[transition-state theory on rev-vdW-DF2//r2SCAN+rVV10] amorphous SiO2 with 4.1 OH per 100 Å² of surface, reaction [C2H3O2]* + Ru(EtCp)(dmpd) → dmpd* + [C2H3O2]Ru(EtCp) (Ru(EtCp)(dmpd) = (2,4-dimethylpentadienyl)(ethylcyclopentadienyl)ruthenium) at a full inhibitor layer of acetic acid (bound by AcOH + OH* → C2H3O2* + H2O; 3.4 per nm²), less one molecule per cell,, 1.45 nm² surface unit cell, gas-phase pressure of 10 Pa (remark: not checked against measurements; a higher saddle may lie on the way; from a constrained structure, not a true saddle; one patch of a glass that a learned potential made; the slab has a lower form; with estimated vibrations): log₁₀ of the net reaction rate per surface site (s⁻¹) at 150 °C, side reactions ignored = -44.8, log₁₀ of the net reaction rate per surface site (s⁻¹) at 250 °C, side reactions ignored = -36.5, log₁₀ of the net reaction rate per surface site (s⁻¹) at 350 °C, side reactions ignored = -30.9